Crystal	System	Theory	Remark	Result
isolated neutral Ag–Pb diatomic system	lowest state found, V(r)/(Z_1Z_2e²/4πε_0r)	scalar-relativistic r²SCAN	not checked against measurements; lacks spin-orbit coupling, which matters here	Coulomb screening factor for atoms 2 Å apart 8.59e-05; Coulomb screening factor for atoms 2.2 Å apart -1.34e-05; Coulomb screening factor for atoms 2.4 Å apart -6.05e-05
isolated neutral F–Se diatomic system	lowest state found, E(AB) − E(A) − E(B)	scalar-relativistic Hartree-Fock	not checked against measurements	interaction potential at an internuclear distance of 0.45 Å 850.4 eV; interaction potential at an internuclear distance of 0.5 Å 626.2 eV; interaction potential at an internuclear distance of 0.6 Å 363.7 eV; interaction potential at an internuclear distance of 0.7 Å 219.6 eV; interaction potential at an internuclear distance of 0.8 Å 128.5 eV; interaction potential at an internuclear distance of 0.9 Å 73.12 eV